{"compound": "Hf2Se3Te", "space_group": "P-3m1", "system": "P3m1 ordering, 12% unlike pairs", "method": "rev-vdW-DF2", "remark": "doubtful: it includes the strain energy of another functional's geometry", "total energy with respect to the P3m1 configuration with 25% unlike-atom pairs [meV atom⁻¹]": 1.376}
{"compound": "Ga2NP", "space_group": "P3m1", "system": "P3m1 ordering, 38% unlike pairs", "method": "GGA-PBE", "total energy with respect to the P3m1 configuration with 25% unlike-atom pairs [meV atom⁻¹]": 9.494}
{"compound": "AlGaN2", "space_group": "P3m1", "system": "P3m1 ordering, 38% unlike pairs", "method": "SevenNet-0+D3(BJ) (machine-learned potential)", "total energy with respect to the P3m1 configuration with 25% unlike-atom pairs [meV atom⁻¹]": 0.617}
{"compound": "ZnCdS2", "space_group": "P3m1", "system": "P3m1 ordering, 38% unlike pairs", "method": "GGA-PBEsol", "total energy with respect to the P3m1 configuration with 25% unlike-atom pairs [meV atom⁻¹]": 0.080}
{"compound": "Ti4S5Se3", "space_group": "P3m1", "system": "P3m1 ordering, 30% unlike pairs", "method": "rev-vdW-DF2", "remark": "doubtful: it includes the strain energy of another functional's geometry", "total energy with respect to the P3m1 configuration with 25% unlike-atom pairs [meV atom⁻¹]": -9.158}
{"compound": "SnSiC2", "space_group": "P3m1", "system": "P3m1 ordering, 38% unlike pairs", "method": "HSE", "remark": "doubtful: it includes the strain energy of another functional's geometry", "total energy with respect to the P3m1 configuration with 25% unlike-atom pairs [meV atom⁻¹]": -7.154}
{"compound": "Cd2SSe", "space_group": "P3m1", "system": "P3m1 order with 12% unlike pairs", "method": "Stillinger-Weber (force field)", "total energy with respect to the P3m1 configuration with 25% unlike-atom pairs [meV atom⁻¹]": 0.000}
{"compound": "Al5Ga3As8", "space_group": "P3m1", "system": "P3m1 ordering, 38% unlike pairs", "method": "PW91", "remark": "doubtful: it includes the strain energy of another functional's geometry", "total energy with respect to the P3m1 configuration with 25% unlike-atom pairs [meV atom⁻¹]": 0.476}
{"compound": "CuMgO2", "space_group": "P-6m2", "system": "P3m1 ordering, 50% unlike pairs", "method": "r²SCAN", "remark": "doubtful: it includes the strain energy of another functional's geometry", "total energy with respect to the P3m1 configuration with 25% unlike-atom pairs [meV atom⁻¹]": -82.00}
{"compound": "AlInN2", "space_group": "P3m1", "system": "P3m1 ordering, 50% unlike pairs", "method": "GGA-PBE", "total energy with respect to the P3m1 configuration with 25% unlike-atom pairs [meV atom⁻¹]": -0.910}
{"compound": "Zn2Cd3MgO6", "space_group": "P3m1", "system": "P3m1 ordering, 12% unlike pairs", "method": "PBE+D3(BJ)", "remark": "doubtful: it includes the strain energy of another functional's geometry", "total energy with respect to the P3m1 configuration with 25% unlike-atom pairs [meV atom⁻¹]": -1.092}
{"compound": "HfSSe", "space_group": "P-3m1", "system": "P-3m1 ordering, 25% unlike pairs", "method": "optB88-vdW", "total energy with respect to the P3m1 configuration with 25% unlike-atom pairs [meV atom⁻¹]": -2.964}